First-principles data

| Compound | Space group | Case | Functional | Defect formation energy [eV] |
|---|---|---|---|---|
| HfTaNbN3 | P3m1 | neutral Vac_Hf center (site 2 of 2), vs. pure elements, 48 atoms/cell | DFT (PBEsol) | 1.76 |